Computed values

rhombohedral Al2As2Si7 (space group R3m, no. 160) / Boltzmann transport at a constant relaxation time (r2SCAN's bands fitted to HSE06's, with spin-orbit coupling) / p-type Nv*K* at 300 K and a carrier density of 10²⁰ cm⁻³ 0.7